Computed values

At the PBEsol level, cubic CrFe₃Te₄ (P4̄3m, #215) shows a density ρ of 6.723 g/cc, a ⟨dNN⟩ of 2.498 Å, a lattice constant a of 5.649 Å and an average Fe-site bond length (4 nearest neighbors) of 2.488 Å.
At the rev-vdW-DF2 level, orthorhombic NbReTe₄ (Pmmn, #59) shows a density ρ of 8.501 g/cc, a ⟨dNN⟩ of 2.727 Å, a lattice constant a of 3.565 Å, a lattice parameter b of 14.08 Å, a lattice constant c of 6.143 Å and an average Nb-site bond length (10 nearest neighbors) of 3.078 Å.